Calculated properties

Task: estimate the r2SCAN meta-GGA result for a gallium-on-nitrogen antisite in wurtzite gallium mononitride [P63mc, no. 186] (in the q = +4 charge state) (remark: such values missed their lab check).
Answer: average change in nitrogen 1s binding energy from its perfect-crystal value for 2 atoms 2.6 Å from the defect center (initial-state approximation) 2.40 eV, average change in nitrogen 1s binding energy from its perfect-crystal value for 2 atoms 2.9 Å from the defect center (initial-state approximation) 1.93 eV, average change in nitrogen 1s binding energy from its perfect-crystal value for 3 atoms 3.7 Å from the defect center (initial-state approximation) 1.59 eV and ΔE_B(N 1s) w.r.t. perfect bulk (initial-state approx., 1 atom, 3.9 Å from defect center) 1.41 eV

Task: estimate the r2SCAN meta-GGA result for the complex formed by aluminum-site germanium and an interstitial hydrogen atom in wurtzite aluminium nitride (in the q = 0 charge state) (remark: such values missed their lab check).
Answer: initial-state N 1s core-level binding energy shift relative to the pristine crystal, averaged over 2 atoms at 1.9 Å from the defect center (lower value of 2 inequivalent site types at that distance) 0.41 eV, N 1s BE(defective) − BE(pristine), initial state only, single atom, higher-valued of 2 kinds of site at 1.9 Å from the defect centre 0.63 eV, average change in nitrogen 1s binding energy from its perfect-crystal value for 2 atoms 2.8 Å from the defect center (initial-state approximation) -0.11 eV, initial-state N 1s core-level binding-energy shift relative to the perfect crystal (single atom 2.9 Å from the defect center, lower value of the 2 inequivalent sites at that distance) -0.34 eV and N 1s BE(defective) − BE(pristine), initial state only, single atom, higher-valued of 2 kinds of site at 2.9 Å from the defect centre 0.59 eV